Simulation summary

formula  symmetry  functional  remark  ω<sub>max</sub>(Γ) [cm⁻¹]
Tb3CuSiS7  P63  r2SCAN  without LO-TO splitting  561
ordered GeTe<sub>0.8</sub>Se<sub>0.2</sub>  I4/mmm, #139  r²SCAN+rVV10  has imaginary modes; without LO-TO splitting  159
CrPTe  P213  r2SCAN  without LO-TO splitting  333
EuHgSn  P6<sub>3</sub>mc, #186  r2SCAN  without LO-TO splitting  133